First-principles data

When N8O6Sc3Si6Y (space group No. 8) is calculated with MACE-MPA-0 (machine-learned potential), the enthalpy of formation is -2.08 eV atom⁻¹. When Ge3P4 (space group No. 176) is calculated with optB86b-vdW (remark: doubtful: it includes the strain energy of another functional's geometry), the enthalpy of formation is 0.27 eV atom⁻¹. When GaAlNP (space group P3m1) is calculated with PBEsol+D3 (remark: doubtful: it includes the strain energy of another functional's geometry), the enthalpy of formation is -0.42 eV atom⁻¹. When Co3Fe2Ni3 (space group No. 115) is calculated with DFT-LDA (remark: doubtful: it includes the strain energy of another functional's geometry), the enthalpy of formation is -0.01 eV atom⁻¹.